DFT results

HSE06 predicts that Y2Pb (P4/nmm) has an average volume per atom of 30 Å^3/atom.